At the r2SCAN+rVV10 level, Rh on Ga's site in zinc-blende GaSb (space group F-43m) shows a distance from the Rh atom to its nearest neighbour, Sb (charge 0) of 2.52 Å, a displacement of the Rh atom from the lattice site (charge 0) of 0.21 Å, a distance from the Rh atom to its nearest neighbour, Sb (charge -1) of 2.52 Å and a displacement of the Rh atom from the lattice site (charge -1) of 0.15 Å.